crystal; symmetry; case; functional; remark; result
V_O–N complex near the a-Al₂O₃/a-In₃GaZn₂O₈ interface; -; within non-crystalline In₃GaZn₂O₈, 0.6 Å from interface no. 2; HISS; "one site in one model; a lower structure may be missing; includes a wider rearrangement of the stack; not checked against measurements"; "passivation reaction energy referenced to N₂ molecules, with the Fermi level at mid-gap of amorphous In₃GaZn₂O₈ (negative = exothermic) 1.69 eV; DFT reaction energy of NH₃ passivation with 3/2 H₂ by-product, EF at mid-gap in amorphous In₃GaZn₂O₈ (negative values exothermic) 2.92 eV"
N2 adsorbed on Ru/Si-terminated CsCl-type RuSi(110); -; -; rev-vdW-DF2; -; "change in zero-point vibrational energy (ZPVE) upon adsorption 0.06 eV; adsorbate net charge from Bader charge analysis -0.20 e; adsorption-induced work function shift Δφ for a surface area of 0.97 nm² per adsorbate 0.01 eV; highest adsorbate normal-mode frequency (harmonic approximation) 2165 cm-1"
Si(100)-(2×1) with the dangling bond of each dimer atom saturated by H; -; band of the symmetric C-H stretch of CH3 bonded to N (4 modes per cell) at the reacting site after the step Si-H* + HfCp(NMe2)3 → Si-Hf(C5H5)(NMe2)2* + HNMe2, 1.2 nm² per periodic cell; PBEsol; "not checked against measurements; the product may have lower forms"; infrared intensity I⊥ (per cell, field perpendicular to the surface plane) 47 km/mol
antiparallel bilayer of Bi2Se3 on InSe in AbbA BaCbA stacking; -; bottom-up stacking notation, uppercase anions, strained into a commensurate 1×1 cell; rev-vdW-DF2; "not checked against measurements; sensitive to the choice of valence shells"; interlayer separation measured between the facing planes of atoms 2.981 Å
gas-phase reaction SiH3CH3 → CH4 + SiH2; -; -; transition-state theory on ωB97M(2)//PBE0-D3(BJ) with Lindemann falloff; the same calculation in ωB97M-V missed its lab check on main-group rates; log10(k/s⁻¹) at 300 °C and 100 Pa N₂ -14.2
2H-stacked MoSe₂ (P63/mmc) in which tantalum substitutes for 2% of the molybdenum atoms (impurity density 3.2×10²⁰ cm⁻³); -; layered bulk, periodic dopants (q = 0), undoped r2SCAN+rVV10 cell, w/o SOC; r2SCAN on r2SCAN+rVV10 geometries; the same calculation in HSE06 missed its lab check; calculated doping-induced band gap change between the host-like band edges -0.020 eV
COS adsorbed at the fluorinated (1̄11) face of monoclinic HfO₂, 18.3 F per square nanometre; -; molecular adsorption, coverage 0.76 nm⁻²; r2SCAN+rVV10; "the surface is metastable, as it has a lower form; a bond of the surface opens"; "E_def,surf 0.27 eV; energy cost of distorting the adsorbate from its free geometry to its adsorbed geometry 0.02 eV; adsorbate-surface interaction energy E_int at the adsorbed geometry -0.74 eV; ΔEc,nl on adsorption (nonlocal dispersion term) -0.24 eV; adsorption-induced change in zero-point energy 0.03 eV; harmonic wavenumber of the highest-frequency adsorbate mode 2058 cm-1"
polar Pca2₁ phase of HfO₂ doped with N on 3.12% of anion sites and compensated by vacancies on 1.56% of O sites; -; (001) film, ε_biaxial = +2%, Hf₃₂O₆₁N₂ per cell, monodomain, long axis ∥ x_1, P (vs. fluorite) along +x_3; r2SCAN+rVV10; -; "frozen-ion piezoelectric stress coefficient e33 0.55 C m⁻²; relaxed-ion minus clamped-ion piezoelectric constant e33 -2.25 C m⁻²; clamped-ion C33 436 GPa"
alpha-quartz SiO2; P3221; B on Si's site next to interstitial Cu, charge 0, C1 symmetry, local vibrational mode: the 2nd highest of 4, in a phonon gap; r²SCAN; its lab check passed, but had no case like this; harmonic vibrational frequency shift on substituting ¹⁰B for the defect's ¹¹B 17.1 cm-1
intermetallic YNb₆Sn₆; #191; r2SCAN-optimized geometry; PBEsol + Boltzmann transport with a constant mean free path; not checked against measurements; "orbital contribution to the transverse MR ratio (3-axis avg., B·λ = 100 T·nm) 4.0 %; orbital contribution to the transverse MR ratio (3-axis avg., B·λ = 1000 T·nm) 68 %; relative resistivity change from orbital motion in a longitudinal magnetic field, averaged over three axes at Bℓ = 100 T nm 1.6 %; relative resistivity change from orbital motion in a longitudinal magnetic field, averaged over three axes at Bℓ = 1000 T nm 11 %"
dissociative attachment process e + HfCl₃(NCO) → Cl⁻ + HfCl₂(NCO) in the gas phase; -; -; r2SCAN-D4//ωB97X-D3(BJ); not checked against measurements; thermodynamic threshold (T = 0 K) 1.71 eV
Rh(211) with adsorbed cyclo-CH₂CH₂CH₂CH₂CH₂CH₂CH₂CH₂; -; -; r2SCAN+rVV10//rev-vdW-DF2; "the same calculation in rev-vdW-DF2 missed its lab check on binding energies; the slab's lower magnetic state isn't used"; "harmonic Gibbs free energy of adsorption at 10 Pa and 200 °C -0.08 eV; harmonic Gibbs free energy of adsorption at 10 Pa and 300 °C 0.18 eV; harmonic Gibbs free energy of adsorption at 10 Pa and 400 °C 0.43 eV"
exit-channel complex of the gas-phase TiBr₄ + Al(C₂H₅)₃ → Ti(C₂H₅)Br₃ + Al(C₂H₅)₂Br ligand exchange; -; 2S+1 = 1; ωB97X-D3(BJ); -; "r(Ti–Br) of the scissile bond 2.60 Å; MBO(Ti–Br) for the bond broken during the reaction 0.63; r(Al–C) of the scissile bond 4.20 Å; MBO(Al–C) for the bond broken during the reaction 0.00; separation of the titanium and carbon atoms between which the reaction forms a bond 2.00 Å; Ti-C MBO (bond formed on reaction) 1.22"
Pb-doped Ge (Fd-3m, 3.12 at.% substitutional Pb, 1.4×10²¹ cm⁻³); -; periodic charge-neutral doping, pristine r2SCAN lattice constants, SOC not included, using the L-valley conduction band edge; HSE06 on r2SCAN geometries; not checked against measurements; "doping-induced shift of the lowest level of the split conduction band edge -0.007 eV; CB-edge spectral weight in the lowest split level 72 %; ΔE of the second-lowest split CBM level (doped minus undoped) 0.047 eV; spectral weight (split conduction band edge, 2nd-lowest level) 24 %"
gas-phase electron-impact dissociative ionization IrF₂Cl₂ + e⁻ → Cl⁺ + IrF₂Cl + 2e⁻; -; -; B2GP-PLYP-D3(BJ)//ωB97X-D3(BJ); not checked against measurements; thermodynamic threshold (T = 0 K) 15.42 eV
a-In-Ga-O (cation ratio In:Ga = 3:1); -; "In atom (bonded to 6 O; 3.24 Å from the defect) at interstitial H (charge +1; as a hydroxyl; nearest metals In at 2.5 Å, In at 2.7 Å, In at 2.7 Å, Ga at 2.8 Å and Ga at 2.9 Å)"; HSE06 on r2SCAN geometries; "such values missed their lab check, which had only other elements; a learned potential made the glass; includes a lasting rearrangement of the glass"; ¹¹⁵In C_Q 213 MHz
gaseous NCO; -; name: the neutral radical of the isocyanato ligand; CCSD(T)//ωB97X-D3(BJ); not checked against measurements; "IE_v 12.04 eV; EA_vert 3.45 eV; anion vertical electron detachment energy (VEDE) 3.73 eV"
reconstructed hydroxylated (0001) surface of hexagonal La₂O₃, carrying OH groups, following adsorption of 5.0 HF per nm²; -; 1.20 nm² slab cell; r2SCAN+rVV10; a rebuilt layer, which a real surface needn't reach; "vacuum-referenced VBM of the slab's upper half -5.82 eV; lowest empty level of the top half of the slab, measured from vacuum -1.05 eV"
gas-phase reaction PH2(OEt) → PH2 + OEt; -; -; a collision-limit estimate on ωB97M(2)//PBE0-D3(BJ); not checked against measurements; "log10 k∞ (s⁻¹), upper bound, 200 °C -17.9; log10 k∞ (s⁻¹), upper bound, 300 °C -11.4; log10 k∞ (s⁻¹), upper bound, 400 °C -6.9"
clean Ru(0001); -; "reaction [C2H3N3]* + Ru(tmm)(CO)3 → [C2H3N3]Ru(tmm)(CO)2* + CO (Ru(tmm)(CO)3 = tricarbonyl(trimethylenemethane)ruthenium) at a full inhibitor layer of 1,2,4-triazole (bound by triazole → C2H3N3*; 3.8 per nm²), less one molecule per cell,, in-plane cell area 1.57 nm²"; rev-vdW-DF2//r2SCAN+rVV10; "not checked against measurements; other bonds change too"; reaction energy between isolated reactants and isolated products -0.90 eV
gas-phase dissociative electron attachment e⁻ + Ni(CO)3(py) → Ni(CO)2(py)⁻ + CO; -; py: pyridine; ωB97M-V//ωB97X-D3(BJ); not checked against measurements; thermodynamic threshold (T = 0 K) 0.40 eV
otherwise clean Ge(001)-2×1 in which the first atom's dimer partner is one As atom; -; reaction Cl* + H* → HCl(g) (recombinative desorption) at neighbouring atoms of two dimers in one row (Ge-Cl and Ge-H), in-plane supercell area 2.56 nm²; rev-vdW-DF2//r2SCAN+rVV10; not checked against measurements; net reaction energy to the desorbed, separated products 1.67 eV
gas-phase reaction Hf(CH3)2Cp2 + cyclo[OSiH2OSiH2] → Hf(OSiH2OSiH2(cyclo[CHCHCHCHCH]))(CH3)2Cp; -; "second reactant: a molecular model of a siloxane ring of two Si; surface modeled: silica"; ωB97X-D3(BJ); -; "298 K reaction entropy at 1 bar -125.3 J/(mol K); reaction zero-point energy change ΔE_ZPE -4.8 kJ mol⁻¹"
a-InGaZnO (In:Ga:Zn = 1:3:2); -; "Ga atom (with a share of the trapped electrons; neighbours O at 1.87, 1.98 and 1.99 Å; nearest metal Ga at 2.53 Å; 1.4 Å from the defect) at an O vacancy (charge 0; the missing O was bonded to 3 Ga; nearest metals Ga at 1.4 Å, Ga at 1.6 Å, Ga at 3.3 Å, Zn at 3.3 Å and Zn at 3.3 Å)"; HSE06 ΔSCF on r2SCAN geometries; "not checked against measurements; a learned potential made the glass"; EB(Ga 2p) − ⟨EB(Ga 2p, defect-free film)⟩ -0.38 eV